First-principles data

## MoRh3Zn2 (space group P4/mmm)
HSE06 results
remark: doubtful: it includes the strain energy of another functional's geometry
formation enthalpy: -0.43 eV per atom

## Tl2MnCl2Br4 (space group I4/mmm)
r2SCAN results
formation enthalpy: -1.11 eV per atom

## Zn4Au3PdSr4 (space group Pm)
r²SCAN+D3(BJ) results
formation enthalpy: -0.59 eV per atom

## Na2PdNiO4 (space group P2/m)
HSE06 results
formation enthalpy: -1.19 eV per atom

## ZnMg2N2 (space group I4/mmm)
PET-OMAD-S (machine-learned potential) results
formation enthalpy: -0.57 eV per atom

## Sn3La4Sr2O2 (space group I4/mmm)
PBEsol results
formation enthalpy: -1.53 eV per atom

## TiHfS4 (space group C2/m), sheet, 1 layer
rVV10 results
formation enthalpy: -1.46 eV per atom

## Pt2YbB (space group P6_222)
HSE06 results
remark: doubtful: it includes the strain energy of another functional's geometry
formation enthalpy: -0.86 eV per atom

## Ga6CaBaSiGe (space group Amm2)
AM05 results
remark: doubtful: it includes the strain energy of another functional's geometry
formation enthalpy: -0.39 eV per atom

## W2B3 (space group Imm2)
MS-PBEl results
remark: doubtful: it includes the strain energy of another functional's geometry
formation enthalpy: -0.23 eV per atom

## Ir2CaB2 (space group Fddd)
HSE06 results
remark: doubtful: it includes the strain energy of another functional's geometry
formation enthalpy: -0.77 eV per atom

## AuNa5Br3Cl (space group Cm)
SCAN results
remark: doubtful: it includes the strain energy of another functional's geometry
formation enthalpy: -1.58 eV per atom